First-principles data

| Crystal | Space group | Case | Method | Result |
|---|---|---|---|---|
| Cd6Zn2SSe7 | P3m1 | +4.5% biaxial strain in (0001), no Poisson relaxation | r²SCAN | E_strain 37.22 meV/atom; mean in-plane stress (negative in compression) 4.479 GPa |
| ullmannite-type IrBiSe | - | - | r²SCAN | calculated energy gap 0.79 eV |
| Li2TaNbO6 | R3 | - | PET-OMAD-S (machine-learned potential) | volume per atom 10.5 Å³ per atom |
| Co5Al4Ge | P4/mmm | -0.5% uniaxial strain along [001] | GGA-PBEsol | total magnetic moment per atom 0.12 Bohr magnetons per atom |